Simulation summary

- HfZrSeS5 (space group Pm, No. 6): r2SCAN cell volume per atom 22 A^3/atom
- KTaSe3 (space group P63mc, No. 186): r2SCAN+rVV10 cell volume per atom 28 A^3/atom
- Ga2Ti2O7 (space group C2/m): r2SCAN+U cell volume per atom 12 A^3/atom
- LiGaW2O8 (space group P2/c, No. 13): HSE06+D3 cell volume per atom 10 A^3/atom